Ba7InB6O18 (space group R-3) was studied in DFT (r2SCAN), where its mean Bader basin volume (Ba) equals 24.1 Å³, its mean Bader basin volume (In) equals 11.7 Å³, its mean Bader basin volume (B) equals 1.7 Å³ and its mean Bader basin volume (O) equals 16.2 Å³.